Simulation summary

At the ωB97M(2)//PBE0-D3(BJ) level, the gas-phase reaction LaCl3 + NH3 → LaCl2(NH2) + HCl (remark: not checked against measurements) shows a ΔrH(298 K) of 117.9 kJ/mol. According to LAK ΔSCF on r2SCAN geometries, a Zn atom (neighbours O at 1.85, 1.87 and 1.91 Å; nearest metal In at 3.01 Å; 2.28 Å from the defect) at an O vacancy (charge +2; the missing O was bonded to 1 In, 1 Ga and 2 Zn; nearest metals Zn at 2.3 Å, Zn at 2.3 Å, Ga at 2.9 Å, Ga at 3.2 Å and In at 3.7 Å) in amorphous InGaZnO_x (In/Ga/Zn molar ratio 4/2/3) (remark: not checked against measurements; a learned potential made the glass; includes a lasting rearrangement of the glass; without the cell's charged background, about 0.2 eV higher per unit of positive charge) has a Zn 2p XPS binding energy shift vs. the mean over Zn atoms in the defect-free film of 0.66 eV. According to CCSD(T)//PBE0-D3(BJ), the gas-phase reaction H2O2 → H2 + O2 (remark: not checked against measurements; the program warned about an electronic state) has a heat of reaction, ΔH, at 298 K of 137.7 kJ/mol. At the transition-state theory on r2SCAN+rVV10 level, the reaction Si-H + H2S → Si-SH + H2 of one molecule with one Si-H bond in a-SiN:H with 20 at.% H (Si44N62H26 model) (at one 1.48 Å bond picked for a low transition state, with the attacked Si bonded to 1 H and 3 N, and the leaving H to 1 Si) (remark: not checked against measurements; the glass is a bond-switching model; other bonds change too; no tunnelling or back reaction) shows a common logarithm of the preexponential factor A in s⁻¹ (T = 900 °C, zero-point contribution included) of 12.1.